Computed values

When L12 Ag3In (311) (d_slab = 5.0 Å) is calculated with PBEsol (remark: doubtful), the near-Fermi-level density of states (DOS, window half-width ≈ 0.2 eV) is 0.279 states/eV per atom. We ran r2SCAN on the (100) surface of HfRuSi in Pnma (9.5 Å film) and found that its near-Fermi-level density of states (DOS, window half-width ≈ 0.2 eV) is 0.655 states/eV per atom. We ran PBEsol on chromium aluminium carbide (11-20) in R3m, no. 160 (d_slab = 7.0 Å) and found that its near-Fermi-level density of states (DOS, window half-width ≈ 0.2 eV) is 0.831 states/eV per atom, its spin polarization near E_F is 22.82 % and its highest spin magnetic moment among all atomic sites is 1.885 μB. When a slab model of the (0001) surface of Ti2W3 (film thickness ~9 Å, {111}-oriented with respect to the parent cubic axes, Al in place of the outermost Ti) is calculated with LDA, the near-Fermi-level density of states (DOS, window half-width ≈ 0.2 eV) is 1.060 states/eV per atom. When La3P2S (11-20) in P-3m1, no. 164 (d_slab = 10.5 Å) is calculated with HSE06, the near-Fermi-level density of states (DOS, window half-width ≈ 0.2 eV) is 0.189 states/eV per atom. We ran HSE06 on delta-Al3Ni2 (11-20) (d_slab = 6.0 Å) (remark: doubtful) and found that its near-Fermi-level density of states (DOS, window half-width ≈ 0.2 eV) is 0.372 states/eV per atom. We ran r²SCAN+D3(BJ)-ATM on Au3In3Sb (0001) in R-3, no. 148 (d_slab = 11.2 Å) (remark: doubtful) and found that its near-Fermi-level density of states (DOS, window half-width ≈ 0.2 eV) is 0.365 states/eV per atom. We ran PBEsol on the (001) surface of RhNi5Cu6 in P2/m (6.1 Å film) and found that its near-Fermi-level density of states (DOS, window half-width ≈ 0.2 eV) is 1.460 states/eV per atom, its spin polarization near E_F is -53.98 % and its highest spin magnetic moment among all atomic sites is 0.458 μB. We ran r2SCAN on a slab model of the (001) surface of ordered ScTa0.5Nb0.5Ge (approx. thickness 15 Å, Zr instead of the outermost Sc) and found that its near-Fermi-level density of states (DOS, window half-width ≈ 0.2 eV) is 1.016 states/eV per atom. When Ir3Co (100) in Imm2, no. 44 (d_slab = 6.7 Å) is calculated with r2SCAN, the near-Fermi-level density of states (DOS, window half-width ≈ 0.2 eV) is 1.134 states/eV per atom, the spin polarization near E_F is -16.99 % and the highest spin magnetic moment among all atomic sites is 2.269 μB. When Ca2CuFeO3S (100) in P4/nmm, no. 129 (d_slab = 9.4 Å) is calculated with r2SCAN, the near-Fermi-level density of states (DOS, window half-width ≈ 0.2 eV) is 0.126 states/eV per atom, the spin polarization near E_F is -50.82 % and the highest spin magnetic moment among all atomic sites is 3.748 μB. We ran PBEsol on the (11-20) surface of BaCu2In in R-3m (4.5 Å film) and found that its near-Fermi-level density of states (DOS, window half-width ≈ 0.2 eV) is 0.890 states/eV per atom. When MnCoPtGa in F-43m, no. 216 is calculated with MS1, the near-Fermi-level density of states (DOS, window half-width ≈ 0.2 eV) is 0.255 states/eV per atom, the average band velocity magnitude at E_F is 6.963 10⁵ m/s, the spin polarization near E_F is 61.78 % and the highest spin magnetic moment among all atomic sites is 3.512 μB. We ran PBEsol on the (10-10) surface of BaMgAu2Zn2 in P-3m1 (7.8 Å film) and found that its near-Fermi-level density of states (DOS, window half-width ≈ 0.2 eV) is 0.529 states/eV per atom. When Mg5PdCu4 in P4/mmm is calculated with HSE06, the near-Fermi-level density of states (DOS, window half-width ≈ 0.2 eV) is 0.272 states/eV per atom. We ran HISS on the (010) surface of Rh3CuZn2 in Cmmm (18.9 Å film) and found that its near-Fermi-level density of states (DOS, window half-width ≈ 0.2 eV) is 0.414 states/eV per atom.